Simulation summary

Within hybrid DFT (HSE06), a gallium-on-zinc substitution (12-fold site) in monoclinic Mg₇YZn₅ (space group C2, No. 5) (1 out of 10) is found to have a DOS near EF (about ±0.4 eV) of 0.261 states/eV per atom.

orthorhombic Zr₂PtSi₂ (100) (space group Immm, No. 71) (d_slab = 3.8 Å) was studied in DFT (r2SCAN), where its average nearest-neighbor distance equals 2.530 Å, its vertical distance between the film's topmost and bottommost nuclei equals 1.982 Å and its smallest interatomic separation equals 2.419 Å.

tetragonal BaCaPb (101) (space group P4/nmm, No. 129) (d_slab = 13.3 Å) was studied in hybrid DFT (HSE06) (remark: doubtful: the gap is so narrow that the bands may be crossed or inverted), where its calculated bandgap energy equals 0.1 eV.

Within r²SCAN+rVV10, orthorhombic Ag₂CdSiS₂Se₂ (110) (space group Fmm2, No. 42) (d_slab = 14.1 Å) is found to have a surface formation energy of 0.8 J m-2.